## In$_{4}$P$_{2}$AsSb (space group P$\bar{4}$m2, No. 115), neutral P-on-Sb antisite defect (PSb), 32-site supercell, all Δμ = 0 relative to the elemental phases
r²SCAN results
defect formation energy: -0.38 eV

## Ni$_{4}$CoFeS$_{8}$ (space group I$\bar{4}$m2, No. 119), neutral S-on-Ni antisite defect (SNi), 28-site supercell, all Δμ = 0 relative to the elemental phases
r²SCAN+rVV10 results
defect formation energy: 3.14 eV

## CsClF$_{2}$ (space group Pnnm, No. 58), neutral Cl-site vacancy (VCl), 32-site supercell, all Δμ = 0 relative to the elemental phases
PBEsol results
defect formation energy: 2.04 eV

## NiRh$_{4}$Si$_{2}$ (space group R$\bar{3}$m, No. 166), neutral Si-on-Ni antisite defect (SiNi), 28-site supercell, all Δμ = 0 relative to the elemental phases
r²SCAN+rVV10 results
defect formation energy: -1.79 eV

## AgLaSrS$_{2}$Te (space group Cmcm, No. 63), neutral Te-site vacancy (VTe), 36-site supercell, all Δμ = 0 relative to the elemental phases
SevenNet-0 (machine-learned potential) results
defect formation energy: 2.06 eV

## Ir$_{12}$TiHf$_{3}$ (space group P4/mmm, No. 123), neutral Hf-site vacancy (VHf) (site 2 of 2), 32-site supercell, all Δμ = 0 relative to the elemental phases
r²SCAN+SOC results
remark: doubtful: it includes the strain energy of another functional's geometry
defect formation energy: 6.17 eV

## Ti$_{3}$Al$_{4}$C$_{6}$ (space group R$\bar{3}$m, No. 166), neutral Ti-site vacancy (VTi) (site 1 of 2), 52-site supercell, all Δμ = 0 relative to the elemental phases
PET-OMAD-S (machine-learned potential) results
defect formation energy: 8.65 eV

## In$_{2}$PSb (space group P1, No. 1), neutral Sb-on-In antisite defect (SbIn) (site 2 of 4), 32-site supercell, all Δμ = 0 relative to the elemental phases
LDA results
remark: doubtful: it includes the strain energy of another functional's geometry
defect formation energy: 1.39 eV

## GaIn$_{4}$AsSb$_{4}$ (space group Imm2, No. 44), neutral Sb-site vacancy (VSb) (site 3 of 4), 30-site supercell, all Δμ = 0 relative to the elemental phases
LDA results
remark: doubtful: it includes the strain energy of another functional's geometry
defect formation energy: 2.57 eV

## TiNbWAl (space group F-43m), neutral W-on-Ti antisite, 32-atom cell, from the pure elements
r²SCAN results
defect formation energy: 1.40 eV

## PdF5 (space group C2/c), neutral F interstitial, 36-atom cell, Pd-rich
r²SCAN results
remark: doubtful: it includes the strain energy of another functional's geometry
defect formation energy: 1.97 eV

## Ga$_{2}$CoMn (space group I4/mmm, No. 139), neutral Mn-site vacancy (VMn), 32-site supercell, all Δμ = 0 relative to the elemental phases
r²SCAN results
remark: doubtful: it relaxed to a cell whose proportions differ from the given one's by over 8%
defect formation energy: 0.74 eV

## BaLa2O4 (space group Cmcm), neutral Ba interstitial, 28-atom cell, from the pure elements
PBEsol+D3(BJ) results
remark: doubtful: it includes the strain energy of another functional's geometry
defect formation energy: 3.42 eV

## Cd5S3Te2 (space group Cm), neutral S vacancy (site 2 of 3), 30-atom cell, from the pure elements
vdW-DF3-opt2 results
remark: doubtful: it includes the strain energy of another functional's geometry
defect formation energy: 2.80 eV

## GaAlAsSb (space group P-4m2), neutral Ga vacancy, 32-atom cell, from the pure elements
BEEF-vdW results
remark: doubtful: it includes the strain energy of another functional's geometry
defect formation energy: 2.15 eV

## Au$_{2}$LaGe$_{2}$ (space group I4/mmm, No. 139), neutral Au-site vacancy (VAu), 25-site supercell, all Δμ = 0 relative to the elemental phases
PBEsol results
defect formation energy: 0.64 eV

## WTaSe$_{3}$Te (space group Imm2, No. 44), neutral Te-on-Se antisite defect (TeSe) (site 2 of 3), 24-site supercell, all Δμ = 0 relative to the elemental phases
rVV10 results
defect formation energy: 0.71 eV

## Ga$_{6}$InSb$_{7}$ (space group P1, No. 1), neutral Sb-site vacancy (VSb) (site 5 of 7), 28-site supercell, all Δμ = 0 relative to the elemental phases
r²SCAN+D3(BJ) results
remark: doubtful: a label or description may not fit the structure that was computed
defect formation energy: 3.17 eV

## Be$_{2}$SrP$_{2}$ (space group I4/mmm, No. 139), neutral P-site vacancy (VP), 25-site supercell, all Δμ = 0 relative to the elemental phases
HSE06 results
remark: doubtful: it includes the strain energy of another functional's geometry
defect formation energy: 3.61 eV

## SnSc$_{4}$C$_{2}$Se (space group P$\bar{6}$m2, No. 187), neutral Sn-on-Se antisite defect (SnSe), 32-site supercell, all Δμ = 0 relative to the elemental phases
revTPSS results
remark: doubtful: it includes the strain energy of another functional's geometry
defect formation energy: 3.63 eV

## Hf2TiGeO8 (space group P2/m), neutral Ti-on-Hf antisite, 24-atom cell, from the pure elements
r²SCAN results
defect formation energy: 1.22 eV

## AgPt$_{7}$ (space group Fm$\bar{3}$m, No. 225), neutral Pt-site vacancy (VPt) (next to 2 Ag and 10 Pt), silver-rich, 32 atoms/cell
TM results
remark: doubtful: it includes the strain energy of another functional's geometry
defect formation energy: 1.77 eV

## Ga5AlPSb5 (space group P1), neutral Al-on-Sb antisite (site 2 of 5), 24-atom cell, from the pure elements
r²SCAN results
remark: doubtful
defect formation energy: 1.52 eV

## YPt2Zn (space group P4/mmm), neutral Y vacancy, 32-atom cell, from the pure elements
HSE06 results
remark: doubtful: it includes the strain energy of another functional's geometry
defect formation energy: 3.90 eV